[r²SCAN+rVV10] Tl2AgPaTe4 in P2/m: m*h,b = 0.38 m_0, mh* along [101] = 0.47 m_0, hole eff. mass (9° from [10−1]) = 0.95 m_0
[DFT (r2SCAN)] Ca6FeN5 in P63/mcm: hole effective mass in the ab plane = 3.7 m_0
[DFT (r2SCAN)] BiCuPdSe3 in P212121: c-axis hole effective mass = 0.94 m_0, m*h,b = 1.0 m_0, hole effective mass along the a axis = 1.0 m_0
[r²SCAN+rVV10] BiIn2Te4 in P4/nnc: hole effective mass in the ab plane = 0.37 m_0, c-axis hole effective mass = 2.6 m_0
[r²SCAN+U] monoclinic manganese(II) metavanadate: hole eff. mass (6° from [10−1]) = 0.84 m_0, hole eff. mass (14° from [101]) = 1.3 m_0, m*h,b = 9.6 m_0
[r²SCAN+U+rVV10] TlAuVCl6 in P1: hole eff. mass (10° from [011]) = 1.5 m_0, effective mass of holes at 9° to the bc-plane normal = 2.7 m_0, hole eff. mass (9° from [01−1]) = 11 m_0
[DFT (r2SCAN)] La2LuRhO6 in P21/c: mh at 2° to the (001) plane normal = 2.5 m_0, m*h,b = 2.9 m_0, hole mass 2° off the a-axis = 3.7 m_0
[r²SCAN+rVV10] Ag2HgSeBr2 in Cmc21: m*h,b = 0.82 m_0, hole effective mass along the a axis = 2.5 m_0, c-axis hole effective mass = 5.3 m_0
[r²SCAN+rVV10] Li2BaBr4 in I-42d: hole effective mass in the ab plane = 6.6 m_0, c-axis hole effective mass = 1.9 m_0
[r²SCAN+rVV10] C17H14ClNO2 in P-1: hole effective mass mh* at 19° from the b* axis = 17 m_0, hole mass 17° off the a-axis = 44 m_0
[r²SCAN+U] Li2CoSnO4 in C2: hole effective mass along the a axis = 2.0 m_0, m*h,b = 3.4 m_0, out-of-plane hole effective mass (⊥ ab) = 34 m_0
[DFT (r2SCAN)] PtSnO4 in I41md: hole effective mass in the ab plane = 2.6 m_0, c-axis hole effective mass = 3.5 m_0
[DFT (r2SCAN)] RbGa2P5O16 in Pc: effective mass of holes at 3° to the c-axis = 6.8 m_0, m*h,b = 10 m_0
[r²SCAN+rVV10] CsAsS2 in C2/c: effective mass of holes at 2° to the c-axis = 1.8 m_0, effective mass of holes at 2° to the bc-plane normal = 11 m_0, m*h,b = 29 m_0
[r²SCAN+U] NiCr3(OH)6Cl2 in R-3m: hole effective mass in the ab plane = 18 m_0, c-axis hole effective mass = 14 m_0
[r²SCAN+rVV10] C5H16Cl2MgO9P2 in P-1: effective mass of holes at 8° to the c-axis = 10 m_0, hole effective mass mh* at 16° from the b* axis = 35 m_0
[r²SCAN+rVV10] CaLa2Te4 in P2/m: effective mass of holes at 10° to the bc-plane normal = 0.54 m_0, effective mass of holes at 10° to the c-axis = 1.8 m_0, m*h,b = 2.4 m_0
[r²SCAN+rVV10] CsYP2Se5S2 in C2: effective mass of holes at 10° to the bc-plane normal = 1.1 m_0, m*h,b = 1.4 m_0, effective mass of holes at 10° to the c-axis = 4.4 m_0
[DFT (r2SCAN)] barium tetragermanate-type BaSi4O9 in P321: hole effective mass in the ab plane = 9.1 m_0, c-axis hole effective mass = 1.1 m_0
[r²SCAN+rVV10] CsMgGaBr4 in P21/m: hole effective mass along the a axis = 0.44 m_0, m*h,b = 6.2 m_0, out-of-plane hole effective mass (⊥ ab) = 8.1 m_0
[r²SCAN+rVV10] Na3Ag5Br8 in R-3m: hole effective mass in the ab plane = 0.69 m_0, c-axis hole effective mass = 0.70 m_0
[DFT (r2SCAN)] SrRuO3 in P21/m: m*h,b = 0.89 m_0, hole effective mass along the a axis = 4.9 m_0
[DFT (r2SCAN)] CsThReN4 in P21/m: hole mass 3° off the a-axis = 3.2 m_0, m*h,b = 4.8 m_0, mh at 3° to the (001) plane normal = 12 m_0
[r²SCAN+U] CaMn3(CO3)4 in R32: hole effective mass in the ab plane = 10 m_0, c-axis hole effective mass = 5.6 m_0
[r²SCAN+rVV10] SnC5ONH4SCl in P-1: hole mass 10° off the a-axis = 1.0 m_0, mh at 13° to the (001) plane normal = 3.2 m_0, effective mass of holes at 10° to the b-axis = 5.4 m_0
[DFT (r2SCAN)] RbKCd3O4 in Cm: m*h,b = 1.5 m_0, hole mass 12° off the a-axis = 26 m_0
[r²SCAN+U+rVV10] CoCl2·4H2O in P21/c: hole effective mass along the a axis = 9.0 m_0, m*h,b = 33 m_0
[r²SCAN+U] YMnW2O8 in P1: hole mass 10° off the a-axis = 34 m_0
[r²SCAN+U] CoV3O8 in P1: effective hole mass mh along the reciprocal axis a* = 3.5 m_0, m*h,b = 5.7 m_0
[r²SCAN+rVV10] Li2Ba4Cd3As6 in Cmcm: hole effective mass along the a axis = 0.23 m_0, m*h,b = 0.78 m_0, c-axis hole effective mass = 8.4 m_0
[DFT (r2SCAN)] Ca2SnO2Se2 in C2/m: m*h,b = 0.32 m_0, c-axis hole effective mass = 0.82 m_0, effective hole mass mh along the reciprocal axis a* = 5.8 m_0
[r²SCAN+rVV10] Cd(C4H3N2Cl)2(SCN)2 in P-1: hole mass 6° off the a-axis = 2.3 m_0, hole effective mass mh* at 10° from the b* axis = 23 m_0